Simulation summary

Within DFT (PBEsol), RaPdO2 (Cmcm) (remark: doubtful) is found to have a one-third of the trace of the high-frequency dielectric tensor of 5.739 and a n_avg (long-wavelength limit, mean over directions) of 2.396. MoPd7(100) (I4/mmm) (3.9 Å film) was studied in DFT (r2SCAN), where its electronic density of states near the Fermi level (within about 0.2 eV) equals 0.837 states/eV per atom. Within rMS-RPBEl, Sr2Sc4SO7 (C2/m) (remark: doubtful: it includes the strain energy of another functional's geometry) is found to have a SrSc2O4–SrSc2S4 mixing energy (Cmcm endmembers as reference) of 26.63 meV per atom. Within hybrid DFT (HSE06), Mg4TeSe3 (Pm-3m) is found to have a calculated energy gap of 2.00 eV. The (010) surface of TiAl (Pmma) (5.8 Å film) was studied in DFT (r2SCAN), where its surface formation energy equals 1.70 J/m2. Within DFT (LDA), TiRh5Zn2(100) (I4/mmm) (3.9 Å film) is found to have a work function φ of 4.84 eV. Within hybrid DFT (HSE06), Ag4TiSiTe6 (Cm) is found to have a formation energy of -0.28 eV atom⁻¹. PtAu7 (Fm-3m) was studied in optB88-vdW, where its electronic density of states near the Fermi level (within about 0.4 eV) equals 0.290 states/eV per atom.